Computed values

Q: What does HISS give for MoVS3Se in P3m1?
A: The largest spin moment on one atom is 1.267 μB.

Task: estimate the r²SCAN+D4 result for the (110) surface plane of caesium peroxide (CsO) in Cmce (10.6 Å thick film).
Answer: ionization energy 2.1 eV